{"compound": "gaseous AgCp", "system": "name: (cyclopentadienyl)silver", "method": "ωB97X-D3(BJ)", "shortest central atom–ligand distance d(Ag–C) [angstrom]": 2.182, "maximum centre-to-ligand Ag–C distance [angstrom]": 3.183}